{"formula": "Zr3Ta4C7", "sg": "C2/m", "case": "Sc substituting for Zr (site 1 of 2), 1 in 9", "xc": "r2SCAN+SOC", "remark": "doubtful: it includes the strain energy of another functional's geometry", "substitutional energy [eV]": -0.08}
{"formula": "chalcopyrite CGSe", "sg": "No. 122", "case": "mercury at the gallium position (HgGa), substitution level 1/8", "xc": "DFT-HSE06", "remark": "doubtful: it includes the strain energy of another functional's geometry", "substitutional energy [eV]": 1.99}
{"formula": "monoclinic diarsenic tritelluride", "case": "sulfur at the arsenic position (SAs) (3-fold site), substitution level 1/12", "xc": "rVV10", "substitutional energy [eV]": 0.60}
{"formula": "1T-titanium(IV) selenide", "case": "magnesium at the titanium position (MgTi), substitution level 1/9", "xc": "HSE06+D3(BJ)", "substitutional energy [eV]": 2.32}
{"formula": "Li4TeO5", "sg": "No. 2", "case": "sulfur at the oxygen position (SO) (site 5 of 5), substitution level 1/20", "xc": "DFT-r2SCAN", "substitutional energy [eV]": 3.53}
{"formula": "Ga5Cu", "sg": "No. 140", "case": "cobalt at the copper position (CoCu), substitution level 1/4", "xc": "DFT-r2SCAN", "substitutional energy [eV]": -1.00}
{"formula": "GaIn5PSb5", "sg": "No. 8", "case": "magnesium at the indium position (MgIn) (site 1 of 5), substitution level 1/15", "xc": "PET-OMat-S+D3(BJ) (machine-learned potential)", "substitutional energy [eV]": -0.09}
{"formula": "1T-silicon ditelluride", "sg": "No. 164", "case": "niobium at the silicon position (NbSi), substitution level 1/18", "xc": "HSE06+D3(BJ)", "substitutional energy [eV]": -0.55}
{"formula": "Ta3Ni", "sg": "Pm-3n", "case": "Hf substituting for Ta, 1 in 24", "xc": "PET-OMAD-S (machine-learned potential)", "substitutional energy [eV]": 0.09}
{"formula": "In3Pd12Pt", "sg": "No. 123", "case": "cadmium at the indium position (CdIn) (site 1 of 2), substitution level 1/6", "xc": "DFT-PBEsol", "substitutional energy [eV]": 0.83}
{"formula": "Zr5Te4", "sg": "No. 87", "case": "titanium at the zirconium position (TiZr) (7-fold site), substitution level 1/15", "xc": "PET-MAD-S 1.6 (machine-learned potential)", "substitutional energy [eV]": 0.50}
{"formula": "Sc5Si3", "sg": "P63/mcm", "case": "Mo substituting for Sc (15-fold site), 1 in 20", "xc": "DFT-r2SCAN", "substitutional energy [eV]": 1.47}
{"formula": "ordered Mg0.75Hg0.25Se", "sg": "No. 31", "case": "cadmium at the mercury position (CdHg), substitution level 1/4", "xc": "DFT-HSE06", "remark": "doubtful: it includes the strain energy of another functional's geometry", "substitutional energy [eV]": -0.95}
{"formula": "Ga6Nb10C", "sg": "No. 162", "case": "tin at the gallium position (SnGa), substitution level 1/12", "xc": "SG4", "remark": "doubtful: it includes the strain energy of another functional's geometry", "substitutional energy [eV]": 0.42}
{"formula": "Fe3Ge", "sg": "No. 221", "case": "magnesium at the iron position (MgFe), substitution level 1/24", "xc": "DFT-HSE06", "remark": "doubtful", "substitutional energy [eV]": 0.69}
{"formula": "Sb2AsS2", "sg": "C2/m", "case": "Ca substituting for Sb (3-fold site), 1 in 12", "xc": "r2SCAN+D3(BJ)", "substitutional energy [eV]": -2.52}
{"formula": "TaTiSr2O6", "sg": "No. 225", "case": "lanthanum at the strontium position (LaSr), substitution level 1/8", "xc": "r2SCAN+SOC", "remark": "doubtful", "substitutional energy [eV]": 0.21}
{"formula": "Ba2Hg", "sg": "I4/mmm", "case": "Au substituting for Hg, 1 in 9", "xc": "PET-MAD-S 1.6 (machine-learned potential)", "substitutional energy [eV]": -0.40}
{"formula": "In2Ga5P3Sb4", "sg": "P1", "case": "Si substituting for Ga (site 3 of 5), 1 in 15", "xc": "DFT-HSE06", "remark": "doubtful", "substitutional energy [eV]": 1.61}
{"formula": "CuCo3N", "sg": "No. 221", "case": "boron at the nitrogen position (BN), substitution level 1/8", "xc": "DFT-r2SCAN", "substitutional energy [eV]": 1.03}
{"formula": "Mg2ScPd2", "sg": "P-3m1", "case": "Zn substituting for Mg, 1 in 12", "xc": "DFT-HSE06", "substitutional energy [eV]": 0.16}
{"formula": "V3BaO8", "sg": "No. 148", "case": "chlorine at the oxygen position (Cl(O)) (3-fold site), substitution level 1/24", "xc": "DFT-PBEsol", "substitutional energy [eV]": 1.93}
{"formula": "InZn3AgS5", "sg": "No. 1", "case": "bismuth at the sulfur position (BiS) (site 2 of 10), substitution level 1/20", "xc": "DFT-PBEsol", "substitutional energy [eV]": 3.21}
{"formula": "M-europium tantalate", "case": "nitrogen at the oxygen position (NO) (3-fold site), substitution level 1/16", "xc": "DFT-r2SCAN", "substitutional energy [eV]": 5.24}